Calculations on adsorbed AlCl₃ on clean TiN(100) (molecular adsorbate, areal density 0.86 nm⁻²) with r²SCAN+rVV10 yield a net Bader charge on the adsorbate of -0.02 e and a work function change on adsorption of 0.83 eV.
Calculations on the reaction FC6H4NH2 → C6H5FN* + H* (by C-H scission) on bare Ru(0001) (1.01 nm² cell) with optB88-vdW//r²SCAN+rVV10 (remark: r2SCAN+rVV10 missed its lab check on barriers) yield an activation barrier (from the adsorbed state) of 0.94 eV and a transition-state energy (relative to the separated reactants) of -1.68 eV.
Calculations on the reaction MoO<sub>2</sub>Br<sub>2</sub>* + H* → MoO<sub>2</sub>Br* + HBr* on the Mo(110) surface with r²SCAN+rVV10//rev-vdW-DF2 (remark: the same calculation in rev-vdW-DF2 missed its lab check; only an estimate, as no saddle converged; the top lies below the separated reactants or products) yield an activation barrier from the separately adsorbed reactants of 2.13 eV.
Calculations on the band of the C-Si stretch of SiH bonded to C and two Cl (mixed with the skeletal bend at C bonded to four Si; one mode per cell) at the reacting site after the step SiH2Cl2(g) → SiHCl2* + H* (at the two atoms of one dimer (bare Si and bare C)) on adsorbate-free Si(001)-(2x1) (2.4 nm² cell) with DFT (PBEsol) (remark: the product may have lower forms) yield a mean length of the stretching bonds of 1.858 Å.
Calculations on CH<sub>2</sub>C(N)CHO* dissociation to CH<sub>2</sub>C(N)CO* + H* at the (111) surface of copper with rev-vdW-DF2 (remark: not checked against measurements) yield a reaction energy (each species adsorbed separately) of 0.89 eV.
With r2SCAN meta-GGA, we obtain for the (V<sub>N</sub> + H<sub>i</sub>) complex in hexagonal BN (at the measured lattice, charge -1, C1 but nearly Cs symmetry, local vibrational mode: the only one, mainly a stretch of B-H) a share of the mode's kinetic energy (on the defect's H) of 0.92, a share of the mode's kinetic energy (on a B 1.17 Å from the defect's H) of 0.08 and an angle of the motion from the c axis (for the defect's H) of 41 degrees.
With ωB97M-V//ωB97X-D3(BJ), we obtain for the reaction WO<sub>2</sub>H(g) + e⁻ → W(O)H⁻(g) + O(g) (remark: not checked against measurements) a thermochemical threshold energy at 0 K of 5.74 eV.
With optB88-vdW//r²SCAN+rVV10, we obtain for the reaction AlMe3 → AlMe2* + Me* (AlMe3 = trimethylaluminium) on OH-terminated amorphous Al<sub>2</sub>O<sub>3</sub> (7.2 OH nm⁻²) (1.11 nm² cell) (remark: r2SCAN+rVV10 missed its lab check on barriers; includes a surface proton's move; one patch of a glass that a learned potential made; other bonds change too; the slab has a lower form) an activation barrier (from the adsorbed state) of 0.60 eV.
With HSE06 hybrid DFT, we obtain for W<sub>i</sub> in quartz-type GeO<sub>2</sub> (remark: a lower state may be missing; a charge may not be stable; this method missed its lab check on levels) a zero phonon line (electron capture at charge +3) of 3.31 eV, a relaxation energy (electron capture at charge +3) of 1.54 eV, an emission peak if radiative (electron capture at charge +3) of 1.78 eV and an emission width at 300 K (electron capture at charge +3) of 0.73 eV.
With B3LYP-D4/C-PCM, we obtain for the third transition state in the aqueous cleavage of the Si-O bond of Si-OH at a corner of the cage Si4O6, whose other corners bear H (a cluster model of SiO2) by HF with H3O⁺ (3 further explicit waters, etchant at 1 mol/L, its parts already together, associative path; at this point: Si-O breaks) a Si-O distance (bond to the leaving group) of 2.369 Å and a magnitude of the imaginary frequency of 97 cm-1.
With DFT (PBEsol), we obtain for the band of the N-H stretch of hydrogen-bonded NH bonded to three Al (one mode per cell) at the reacting site after the step N-H* + Hf(NEtMe)4 → N-Hf(NEtMe)3* + HNEtMe on saturated AlN(10-10) with one Al–NH<sub>2</sub> bond per topmost Al and one N–H bond per topmost N (0.9 nm² cell) (remark: the product may have lower forms) a harmonic wavenumber of 3039 cm-1.
Calculations on gaseous In(NMe2) (name: (dimethylamido)indium) with ωB97X-D3(BJ) yield a In-N distance of 2.073 Å.
Calculations on an O atom (bonded to 1 In, 2 Ga and 1 Zn; 3.12 Å from the defect) at interstitial H (charge -1; as H on metal; nearest metals In at 1.9 Å, In at 2.0 Å, Zn at 2.2 Å, Ga at 3.2 Å and Zn at 3.3 Å) in low-density amorphous structure of InGaZnO<sub>4</sub> at 5.53 grams per cubic centimetre with r2SCAN meta-GGA (remark: such values missed their lab check; a learned potential made the glass; usually not the lowest form at this charge) yield a quadrupole coupling C_Q of ¹⁷O of 2.36 MHz and a field-gradient asymmetry η of 0.21.
With r²SCAN-D4/SMD//B3LYP-D4 with no outer waters, we obtain for the aqueous conversion of [Ce(C2O4)(H2O)6]²⁺ (square antiprismatic, singlet, ligand bound by 2 carboxyl O) to [Ce(C2HO4)(OH)(H2O)6]²⁺ (tricapped trigonal prismatic, singlet, ligand bound by 2 carboxyl O, protonated at carboxyl O) (balanced by liquid water; ligand, in any protonation state: oxalate) (remark: not checked against measurements) a standard Gibbs energy change at 25 °C of 25.1 kJ/mol.
With BEEF-vdW on rev-vdW-DF2 geometries, we obtain for an ordered monolayer of the phosphonic acid C12H24F3O3P (R-PO(OH)2 → RPO3H* + H*, R = 12,12,12-trifluorododecyl, H* on a surface anion) on bare Cu2O(111) (3.23 molecules per nm², 1 per cell) (remark: not checked against measurements; a non-stoichiometric surface may be more stable; includes a rearrangement of the surface) a reaction energy per molecule (from the uncoated surface and the gas, negative if favourable) of -2.88 eV.
With ωB97M-V//ωB97X-D3(BJ), we obtain for the gas-phase dissociative electron attachment e⁻ + APTES → CH3CH2OSi(CH2CH2CH2)(OCH2CH3)2 + NH2⁻ (parent molecule: (3-aminopropyl)triethoxysilane) (remark: not checked against measurements) a thermochemical threshold energy at 0 K of 2.99 eV.